DFT results

formula  space group  system  method  remark  result  experimental value
InAl3P2As2  Pmm2  +3% biaxial strain in the (010) plane  DFT-PBEsol  -  CBM effective mass 0.31 m_0  -
hexagonal Mn1 S1  P6_3/mmc  -  DFT-PBEsol  not the ground state  N(E) within ~0.2 eV of EF 0.618 states/eV per atom; spin polarisation near the Fermi level -17.16 %; largest atomic spin magnetic moment 1.970 Bohr magnetons  Mn1 S1 (α, Fm-3m): ordered moment = 5 μB (for Mn, 4.2 K)
trigonal In8 S2 Se3 Te3  P3m1  -  DFT (LDA)  doubtful: it includes the strain energy of another functional's geometry  E_f -0.40 eV per atom  -
tetragonal ordered AlP0.6As0.4  I-4m2  under biaxial strain of -0.75% in the (110) plane  PET-OMat-S+D3(BJ) (machine-learned potential)  -  strain-induced change in total energy 0.895 meV per atom; average of the two in-plane principal stresses (tension taken as positive) -0.902 GPa  -
orthorhombic O5 Ta2  Pbam  +2.25% shear deformation between [010] and [100]  DFT-PBEsol  -  average nearest-neighbor distance ⟨dNN⟩ 1.864 Å; minimum first-shell distance around O 1.818 Å; distance from oxygen to the furthest atom in its first coordination sphere 2.046 Å  -
tetragonal P1 S4 Sc1  I-4  -  TPSS  -  directional harmonic mean hole mass ⟨1/mh*⟩⁻¹ 1.528 m_0  -
NbW3Te8  Pmm2  -  rev-vdW-DF2  -  V/N 25.7 Å^3/atom  -
tetragonal Ba1 O6 Sr1 Zr2  P4/mmm  -  DFT-PBEsol  -  computed VBM–CBM gap 3.23 eV  -
tetragonal Ag6 Au1 Pd1  P4/mmm  under biaxial strain of -0.8% in the (001) plane  vdW-DF-cx  -  N(E) within ~0.2 eV of EF 0.215 states/eV per atom  -
Ca3SbN  Pm-3m  +1% uniaxial strain along [110]  DFT-PBEsol  -  wavenumber of the lowest-lying optical phonon at the Brillouin zone centre (negative if imaginary) 102.7 cm^-1  -
monoclinic ordered PtGe0.25Si0.75  Pm  -1.5% axial strain in the [010] direction  DFT-PBEsol  -  distance from germanium to the furthest atom in its first coordination sphere 2.896 Å; mean ε_trans 0.589 %  -
Cd2SeTe  P-4m2  -1.6% biaxial strain in the (001) plane  PBE+SOC  -  V/N 32.2 Å^3/atom  -
monoclinic ordered Zr0.5Ti0.5Se2  P2/m  (100) in-plane biaxial strain of +1%, no out-of-plane cell relaxation  PBE+D3(BJ)  -  strain-induced change in total energy 1.667 meV per atom; average of the two in-plane principal stresses (tension taken as positive) 1.303 GPa  -
HfTi2C3  I4/mmm  -  DFT-PBE  -  N(E) within ~0.2 eV of EF 0.143 states/eV per atom; VRH shear modulus G 174.9 GPa; E_Hill 422.3 GPa; c11 472.3 GPa; c12 137.3 GPa; c13 109.5 GPa  -
monoclinic Mo1 N4 W2 Zr1  P2/m  [100] axis strained by +1.6%, remaining dimensions unchanged  SevenNet-0 (machine-learned potential)  -  strain-induced change in total energy 4.435 meV per atom; uniaxial stress (tension positive) 8.122 GPa  -
cubic Al1 N1  Fm-3m  -  GW (G0W0@PBE)  -  computed VBM–CBM gap 6.13 eV  Al1 N1 (P63mc): band gap = 6.0 eV (direct)
rhombohedral LaGaO3  R-3c  +1.5% uniaxial strain along [0001]  r²SCAN+D4  -  strain-induced change in total energy 2.313 meV per atom; uniaxial stress (tension positive) 4.202 GPa  -
CdNiO2  P3m1  -  DFT-PBEsol  -  N(E) within ~0.2 eV of EF 0.541 states/eV per atom; average vF 1.718 10⁵ m/s; spin polarisation near the Fermi level -84.77 %; largest atomic spin magnetic moment 1.518 Bohr magnetons  -
orthorhombic C4 Ta3 Ti1  Pmmm  +3% axial strain in the [010] direction  DFT (LDA)  doubtful: the k-mesh, or the interpolation on it, may be too coarse  N(E) within ~0.2 eV of EF 0.341 states/eV per atom  -
anatase (TiO2)  -  +1% axial strain in the [001] direction  PET-OMAD-S (machine-learned potential)  -  strain-induced change in total energy 0.383 meV per atom; uniaxial stress (tension positive) 1.090 GPa  -
orthorhombic Al3 As1 N1 P1  Imm2  -  DFT-r2SCAN  -  calculated density 3.257 g/cc; average nearest-neighbor distance ⟨dNN⟩ 2.183 Å; a-axis lattice constant 3.676 Å; cell length b 3.679 Å; c 15.15 Å; d_avg (Al site to first-shell neighbours) 2.216 Å  -
trigonal ordered Cd0.875Hg0.125Se  P3m1  -  DFT-PBEsol  -  E_f -0.51 eV per atom  -
Mo1 S2 Te2 W1  -  2D sheet  rev-vdW-DF2  doubtful  directional harmonic mean hole mass ⟨1/mh*⟩⁻¹ 0.573 m_0  -
hexagonal Hf2 Mn5 Ni3 Ti2  P6_3/mmc  -  DFT-PBE  -  V/N 13.3 Å^3/atom  -